{"formula": "InGaZnO4 in a low-density amorphous state at 5.24 g/cm³", "case": "O atom (neighbours Ga at 1.90 Å (which has 4 O), Ga at 1.96 Å (3 O), Ga at 1.99 Å (4 O); 2.03 Å from the defect) at an O vacancy (charge 0; the missing O was bonded to 2 Ga and 1 Zn; nearest metals Ga at 1.7 Å, Ga at 1.8 Å, Zn at 1.9 Å, Zn at 2.9 Å and Zn at 3.6 Å)", "xc": "r2SCAN with a full core hole", "remark": "such values missed their lab check; a learned potential made the glass", "O K-edge absorption onset shift relative to the same atom without the defect [eV]": -0.16, "shift in the center of gravity of the O K-edge absorption relative to the same atom without the defect [eV]": -0.19}